HfSnGeSi₃N₈ (Pm); WC; electron effective mass: 0.37 mₑ
InS, sheet, +3.2% uniaxial strain in its plane, at right angles to a shortest lattice vector, other dimensions held; r2SCAN; electron effective mass: 0.24 mₑ
InGaSSe, sheet, +2% uniaxial strain along a shortest lattice vector, other dimensions held; PBEsol+D3(BJ); electron effective mass: 0.20 mₑ
SrAl2HfO6 (R32), at 16 GPa; mBJ; electron effective mass: 0.99 mₑ
WCrO₆ (P2₁/m), +3% biaxial strain in the (001) plane; rev-vdW-DF2; electron effective mass: 1.60 mₑ
BiSbS₃ (C2); WC; electron effective mass: 0.24 mₑ
GeSi2O6 (C2), +1.6% biaxial strain in the (001) plane; PBE; electron effective mass: 0.55 mₑ
alpha-tellurium dioxide (P4₁2₁2), -3.6% uniaxial strain along [110]; WC; electron effective mass: 0.76 mₑ